Computed values

When amorphous C31N28Si24H17 at 2.138 g/cm³ is calculated with r2SCAN+rVV10 (remark: a learned potential made the glass; this method failed its lab check; its conductivities tend to be low), the k_AF (T = 100 K) is 0.355 W/mK, the k_AF (T = 150 K) is 0.554 W/mK, the k_AF (T = 200 K) is 0.704 W/mK, the k_AF (T = 250 K) is 0.812 W/mK, the k_AF (T = 400 K) is 0.991 W/mK and the k_AF (T = 500 K) is 1.05 W/mK.
We ran r2SCAN+rVV10 on amorphous (Al0.58Bi0.42)2O3 (remark: a learned potential made the glass) and found that its volumetric mass density is 6.124 g/cm3, its Young's modulus E is 85.700 GPa, its mean number of nearest neighbours around a cation is 4.746, its average distance between bonded atoms is 2.038 Å and its formation energy per atom is -2.419 eV per atom.